Calculations on RbVCl3 (P63/mmc) with r2SCAN+U+rVV10 yield a net magnetization of 0.0 μB/atom.

Calculations on AgCrBr4 (P2/m) with r2SCAN+U+rVV10 yield a net magnetization of 0.0 μB/atom.

Calculations on TaNiPd6 (I4/mmm) with r²SCAN yield a net magnetization of 0.0 μB/atom.

Calculations on CaLaMo2O6 (Pm) with r2SCAN+U yield a net magnetization of 0.0 μB/atom.

With r²SCAN, we obtain for HfCrSi (P4/nmm) a net magnetization of 0.0 μB/atom.

With r²SCAN, we obtain for V12Ga3Al (Pmmm) a net magnetization of 0.0 μB/atom.

Calculations on Pu2Mo3Si4 (P21/c) with r²SCAN yield a net magnetization of 1.1 μB/atom.

Calculations on BaCu(SO4)2 (P-1) with r2SCAN+U yield a net magnetization of 0.0 μB/atom.